Computed values

Task: estimate the harmonic transition-state theory on rev-vdW-DF2 result for Ta(NH$_3$)Br$_3$* → Ta(NH$_2$)Br$_3$* + H* on the N-terminated ε-TaN(10-11) surface (remark: this method missed its lab check on barriers).
Answer: log10 k$_f$(200 °C) in s⁻¹ 3.5, log10 k$_f$(300 °C) in s⁻¹ 5.1, log10 k$_f$(400 °C) in s⁻¹ 6.2 and log10 k$_b$ (s⁻¹ per site, unit coverages) at 300 °C -5.1

Q: What does LAK on r2SCAN+rVV10 geometries give for 2H-WS2 (P63/mmc) with V on 2% of the W sites (3.7×10²⁰ cm⁻³) (bulk layered crystal, periodic array of neutral dopants, at the undoped r2SCAN+rVV10 lattice, no spin-orbit coupling) (remark: not checked against measurements)?
A: The energy of the conduction valley at 0.25 of the way from K to H relative to the band edge (undoped host) is 0.163 eV and the change on doping in the energy of the conduction valley at 0.25 of the way from K to H relative to the band edge is -0.019 eV.

Task: estimate the PBEsol ΔSCF on r2SCAN+rVV10 geometries result for a C atom (bonded to 2 H and 2 C) of intact adsorbed (2,4-dimethylpentadienyl)(ethylcyclopentadienyl)ruthenium on bare (110) face of RuAl (surface coverage 1.00 nm⁻²) (remark: its lab check passed, but had no case like this; partly dissociated, with a bond stretched by over 18%).
Answer: C 1s BE (vs. E$_F$, one-point calibration to experiment) 284.87 eV

Q: What does ωB97M-V without VV10//ωB97X-D3(BJ) give for gaseous CoCl2Br (name: bromodichlorocobalt) (remark: not checked against measurements)?
A: The isotropic static electronic polarizability is 13.4 Å³.

Q: What does LAK on r2SCAN geometries give for an O atom (bonded to 2 In and 2 Ga at 1.86 to 2.50 Å) in non-crystalline InGaZnO$_4$ formed by cooling at 270 kelvin per picosecond (pristine structure from quench run 2) (remark: such values missed their lab check; a learned potential made the glass)?
A: The ¹⁷O quadrupole coupling constant (C_Q) is 3.51 MHz.

Task: estimate the PBE0-D3(BJ)//ωB97X-D3(BJ) result for the gas-phase dissociative ionization e⁻ + W(NtBu)2(NMe2) → W(NtBu)2⁺ + NMe2 + 2 e⁻ (remark: not checked against measurements).
Answer: E$_{th}$ (thermochemical, 0 K) 10.36 eV

Q: What does scalar-relativistic LDA give for a two-atom system of uncharged C and Al in free space (head-on impact, CM-frame energies, lowest electronic state obtained) (remark: not checked against measurements)?
A: The internuclear separation at closest approach for E = 1 eV is 1.370 Å, the internuclear separation at closest approach for E = 3 eV is 1.306 Å, the internuclear separation at closest approach for E = 10 eV is 1.157 Å, the internuclear separation at closest approach for E = 30 eV is 0.926 Å, the internuclear separation at closest approach for E = 100 eV is 0.652 Å and the internuclear separation at closest approach for E = 300 eV is 0.456 Å.

Task: estimate the PBEsol (partly with r2SCAN force constants) + T-matrix and Boltzmann transport result for a substitutional S impurity at the C site (SC) in 4H-SiC (P6$_3$mc) (4H polytype, C(h) site, q = +2, no phonon-carrier scattering, directionally averaged) (remark: the same calculation in r2SCAN missed its lab check on dopants that give free carriers; the defect's scattering is probably a little low).
Answer: number density of defects degrading the 300 K lattice thermal conductivity by 10% 1.2e+19 per cm³ and number density of defects degrading the 300 K lattice thermal conductivity by 50% 2.5e+20 per cm³

Task: estimate the HSE06 on r2SCAN geometries result for an O atom (bonded to 1 In and 2 Ga; 2.92 Å from the defect) at an O vacancy (charge +2; the missing O was bonded to 1 In and 2 Ga; nearest metals Ga at 1.9 Å, In at 2.5 Å, Ga at 2.7 Å, In at 3.4 Å and Ga at 3.5 Å) in amorphous In-Ga-O with In:Ga = 1:1 (remark: such values missed their lab check; a learned potential made the glass; includes a lasting rearrangement of the glass).
Answer: ¹⁷O quadrupole coupling constant (C_Q) 4.58 MHz

Q: What does r2SCAN ΔSCF on r2SCAN+rVV10 geometries give for an N atom (bonded to 2 C and Mo; accepting an H bond from O; one of 2 alike) of intact adsorbed Mo(NMe2)4 on amorphous Al$_2$O$_3$ surface with OH at an areal density of 7.2 nm⁻² (surface coverage 0.90 nm⁻²) (remark: its lab check passed, but had no case like this; one small patch, and a learned potential made the glass; the surface is metastable, as it has a lower form; at best metastable, as a reacted form is lower)?
A: The N 1s core-level binding energy (CLBE, from the surface's pre-adsorption vacuum level, aligned to one measured peak) is 403.38 eV.

Q: What does BEEF-vdW on rev-vdW-DF2 geometries give for an ordered monolayer of the phosphonic acid C18H39O3P (R-PO(OH)2 → RPO3H* + H*, R = octadecyl, H* on a surface anion) on clean (111) facet of Cu$_2$O (remark: not checked against measurements; a non-stoichiometric surface may be more stable; a small difference, which magnifies errors; at one density or more, not every molecule is bonded to the surface; at one density or more, protons moved, so the layer isn't quite the equation's product; at one density or more, includes a rearrangement of the surface)?
A: The differential reaction energy per molecule from 3.23 to 4.84 molecules/nm² (negative = favorable) is -1.5 eV.

Q: What does RPBE on rescaled r2SCAN geometries give for a self-supporting film (orientation (101), thickness 1.19 nm) of MoSi$_2$ (I4/mmm) (slab of 12 atomic planes cleaved to leave Si 0.99 Å above the underlying Mo plane on each face, conduction along [010] at 300 K) (remark: not checked against measurements)?
A: The Sharvin conductance per width G$_{Sh}$/W at a Fermi-level offset of -0.2 eV is 8.54 G₀/nm, the Sharvin conductance per width G$_{Sh}$/W at a Fermi-level offset of -0.1 eV is 8.21 G₀/nm, the Sharvin conductance per width G$_{Sh}$/W at a Fermi-level offset of +0.1 eV is 6.33 G₀/nm and the Sharvin conductance per width G$_{Sh}$/W at a Fermi-level offset of +0.2 eV is 5.11 G₀/nm.

Q: What does HSE06 ΔSCF give for an In atom (bonded to 5 O at 1.98 to 2.24 Å; 2.9 Å from the defect's centre; 0.2 Å into the amorphous SiO2 from the interface) at an O vacancy with added H (charge +1; 0.4 Å into the amorphous SiO2 from the interface) in a stack of amorphous SiO2 on amorphous InGaZnO4 (remark: atoms' shifts narrowly missed their lab check; one small model of the interface; includes this model's interface dipole)?
A: The E$_B$ − ⟨E$_B$⟩ for In 3d (average taken inside the amorphous InGaZnO$_4$ without the defect) is 0.92 eV.

Task: estimate the optB88-vdW//rev-vdW-DF2 result for the reaction MoCp(CO)(NO)* → MoCp(CO)* + NO* on Mo(110) (remark: this method puts whole depositions too far uphill; close to its periodic image, so may depend on the cell's size).
Answer: ΔE$_{rxn}$ (species adsorbed separately) 0.59 eV

Task: estimate the rev-vdW-DF2//r2SCAN+rVV10 result for the reaction Hf(acac)4* → Hf vacancy + Hf(acac)4(g) at a top Hf atom (originally bonded to 4 O and 3 Cl) on chlorinated monoclinic HfO2(-111), with 9.2 Cl per nm² (1.31 nm² cell) (remark: not checked against measurements; a state may be metastable; crowded by its periodic images; includes the strain of a crowded layer; may include a rearrangement of the surface).
Answer: energy to desorb the etch product 1.62 eV

Q: What does rev-vdW-DF2 on r2SCAN+rVV10 geometries give for the reaction Si-O + HF → Si-F + H-O of one molecule with one Si-O bond in amorphous SiO2 of ordinary density, built by bond switching (at one 1.64 Å bond picked for a low product, with the attacked Si bonded to 4 O, and the leaving O to 2 Si at an angle of 143° to the bond) (remark: barely checked against measurements; the glass is a bond-switching model; probably about 0.2 eV too low, to judge by coupled cluster on molecules)?
A: The barrier height ΔE‡ relative to the infinitely separated molecule and glass is 0.66 eV and the activation barrier ΔE‡ referenced to the molecule's most stable precursor state at the bond is 0.99 eV.

Q: What does rev-vdW-DF2 give for SiI$_3$OC(CH$_3$)(CHC(CH$_3$)(O)) adsorbate on the Ni/Si-terminated (111) surface of NiSi (remark: a lower, chelated state may have been missed)?
A: The adsorption zero-point energy difference, adsorbed minus free state is -0.01 eV, the q$_{ads}$ (Bader) is -1.29 e, the adsorption-induced work function shift Δφ for a surface area of 1.54 nm² per adsorbate is -0.66 eV and the wavenumber of the stiffest harmonic adsorbate mode is 3075 cm^-1.

Task: estimate the r2SCAN+rVV10 result for the reaction Si-O + H2O → Si-OH + H-O of one molecule with one Si-O bond in borosilicate glass with four B to 15 Si (modelled as Si30B8O72) (at one 1.63 Å bond picked as typical, with the attacked Si bonded to 4 O, and the leaving O to 2 Si at an angle of 140° to the bond) (remark: not checked against measurements; the glass is a bond-switching model).
Answer: pre-reaction complex (PRC) formation energy from the free gas molecule and the empty glass host -0.49 eV

Task: estimate the rev-vdW-DF2//r2SCAN+rVV10 result for trisilylamine adsorbed on hydroxylated wurtzite ZnO(10-10), with 3.0 terminal OH, 3.0 bridging OH and 3.0 H2O per nm² (adsorbed as the whole molecule, 0.75 per square nanometre) (remark: not checked against measurements; at best metastable, as a reacted form is lower in r2SCAN+rVV10).
Answer: adsorption energy E$_{ads}$ (negative = exothermic) -0.49 eV

Q: What does ωB97M-V/SMD//B3LYP-D4 with 12 explicit outer waters plus a DLPNO-CCSD(T) correction found without them give for the aqueous equilibrium [Ru(NH3)5(H2O)]²⁺ + NH3 ⇌ [Ru(NH3)6]²⁺ + H2O (remark: the same calculation in ωB97M-V/SMD missed its lab check; the method's mean absolute error on like measurements is 2.3 log units)?
A: The log10 of the association constant at 25 °C is 5.5.

Q: What does B2GP-PLYP-D3(BJ)//ωB97X-D3(BJ) give for the gas-phase dissociation Hf(MeCp)2 → Hf(MeCp) + MeCp (remark: not checked against measurements; a ground state's spin is unsure; spin-contaminated)?
A: The bond cleavage energy at 0 K is 4.73 eV.

Q: What does ωB97X-D3(BJ) give for gaseous NHBr2 (name: dibromoamine)?
A: The harmonic frequency ω_1 (of 6 modes, lowest first) is 185 cm^-1, the harmonic frequency ω_2 (of 6 modes, lowest first) is 561 cm^-1, the harmonic frequency ω_3 (of 6 modes, lowest first) is 696 cm^-1, the harmonic frequency ω_4 (of 6 modes, lowest first) is 947 cm^-1, the harmonic frequency ω_5 (of 6 modes, lowest first) is 1311 cm^-1 and the harmonic frequency ω_6 (of 6 modes, lowest first) is 3520 cm^-1.

Task: estimate the ωB97M-V//ωB97X-D3(BJ) result for gaseous WF2 (name: tungsten difluoride) (remark: a ground state's spin is unsure).
Answer: W(5d) character of the attached electron's orbital at the anion's equilibrium geometry 83 %, F(2p) character of the attached electron's orbital at the anion's equilibrium geometry 14 % and excess-electron orbital RMS radius (optimised anion) 1.3 Å

Q: What does HSE06 give for wurtzite GaN with Mg on 6.25% of the cation sites and Mo on 2.08% of the cation sites (stress-free, one quasi-random Ga44Mg3MoN48 cell, single domain) (remark: the same calculation in r2SCAN+rVV10 missed its lab check)?
A: The piezoelectric coefficient d$_{33}$ is 3.0 pm/V, the piezoelectric coefficient d$_{31}$ is -1.5 pm/V, the piezoelectric coefficient d$_{15}$ is -2.9 pm/V and the piezoelectric strain coefficient d33,f of a laterally clamped film, along c is 2.19 pm/V.